DFT results

## AgNiRhCl6 (P-31m)
HSE06 results
maximum spin magnetic moment on a single atom: 1.639 μB

## F6 Ga1 Tl1 (R-3)
vdW-DF-cx results
remark: doubtful
hole conductivity effective mass (directional harmonic mean): 3.323 m_0

## Be1 Hg3 S2 Se2 (R3m)
PET-MAD-S 1.6+D3(BJ) (machine-learned potential) results
C44: 14.81 GPa
νH: 0.371
longitudinal wave velocity of the polycrystalline aggregate: 3.306 km/s
vt (polycrystal): 1.496 km/s
Debye temperature from elastic constants: 173.7 K

## N4 Sc3 Zr1 (Pm-3m)
PET-MAD-S 1.6 (machine-learned potential) results
bulk modulus B: 211 GPa

## Co1 Mo1 Ti1 W1 (Imm2)
HSE06 results
theoretical energy gap: 0.0 eV

## C14H12N2Se4 (P-1), at 2 GPa
r2SCAN+D3(BJ) results
remark: doubtful
effective mass of electrons: 0.82 m_0

## Au1 Cr1 Pt6 (P4/mmm), magnetic moments reversed on every other (100) plane
PBEsol results
V/N: 15 A^3/atom

## As1 Cd1 Ge1 P1 (I212121)
TASK results
theoretical energy gap: 1.2 eV

## I3 In1 Pb1 (Cmcm)
HSE06@PBE results
theoretical energy gap: 2.4 eV

## Cd2Hg2ZnSe3S2 (Cm), +2% biaxial strain in the (100) plane
Stillinger-Weber (force field) results
V/N: 26 A^3/atom

## Sc4Ag2HgAl (R-3m)
HSE06 results
V/N: 20 A^3/atom

## Fe1 O6 Pb2 Zn1 (R3), ε_[0001] = -1.5%, uniaxial
r2SCAN results
a: 5.499 Å
c-axis lattice parameter: 14.27 Å
D_calc: 8.421 g/cm³
average nearest-neighbour interatomic distance: 2.053 Å
minimum first-shell distance around O: 1.996 Å
longest center-to-vertex distance in the O coordination polyhedron: 2.428 Å

## Bi1 Ca2 O6 Ru1 (C2/m)
MACE-MPA-0 (machine-learned potential) results
formation energy: -2.0 eV/atom

## In1 Si1 Te3, sheet, biaxial strain ε∥ = -1.5%
HSE06 results
remark: doubtful
hole conductivity effective mass (directional harmonic mean): 0.311 m_0

## Al1 Au8 Zn2 (C2/m)
PBEsol results
frequency of the lowest Γ-point optical mode (negative values denote imaginary frequencies): 24.07 cm^-1

## B6 C1 Na1 (Amm2), under biaxial strain of +1% in the (001) plane
HSE06 results
theoretical minimum direct band gap: 2.561 eV
hole conductivity effective mass (directional harmonic mean): 0.430 m_0
E_strain: 2.242 meV atom⁻¹
⟨σ∥⟩ (tension positive): 4.600 GPa

## Bi1 Na2 Te4 Y1 (P2/m)
PBEsol results
remark: without LO-TO splitting
highest-frequency Γ mode without LO–TO splitting: 172 cm^-1

## Cl3 Mo1 (Pm-3m), under 0.5 GPa pressure
PBEsol results
theoretical energy gap: 0.0 eV

## D022-TiNi3
MEAM (force field) results
frequency of the lowest Γ-point optical mode (negative values denote imaginary frequencies): 146.3 cm^-1

## Al4 C4 Li1 Na3 (P-6m2)
PBEsol results
remark: without LO-TO splitting
highest-frequency Γ mode without LO–TO splitting: 734 cm^-1

## Al2 As1 Ga1 Sb2 (I4mm)
HSE06 results
theoretical energy gap: 0.0 eV

## C10H8Br2Cl2N2Pt (P-1), under 4 GPa pressure
r2SCANh results
theoretical minimum direct band gap: 2.674 eV

## Ba5Sn (P4/mmm), on the lattice of Ba5Ga
TPSS results
remark: doubtful
D(E) averaged from about 0.2 eV below to about 0.2 eV above EF: 1.509 states/eV per atom

## In3 La1 Mg1 Pt1 (Pmma)
vdW-DF-C09 results
D(E) averaged from about 0.4 eV below to about 0.4 eV above EF: 0.376 states/eV per atom